First-principles data

Within DFT (r2SCAN), Ta3MoMn2 [P4/mmm] is found to have a states at the Fermi level of 0.58 per eV per atom. Within DFT (r2SCAN), La₃RuPd [P1̄] is found to have a states at the Fermi level of 0.78 per eV per atom. Within DFT (r2SCAN), La₂Pd₅Pt₅ [Pmmm] is found to have a states at the Fermi level of 0.74 per eV per atom. B2 MgHg was studied in DFT (r2SCAN), where its states at the Fermi level equals 0.31 per eV per atom.